compound	space group	system	theory	remark	result
VTaC$_2$	No. 123	-	r2SCAN meta-GGA	without LO-TO splitting	top zone-centre optical mode 687 cm-1
Mn4GaAlB4	C2/m	+1.5% biaxial strain in the (010) plane, other dimensions held	DFT-LDA	-	electronic DOS in a window of about ±0.2 eV centered on the Fermi energy 0.699 states/eV per atom; spin polarisation in the vicinity of the Fermi level 18.94 %; maximum spin magnetic moment on a single atom 0.376 μ_B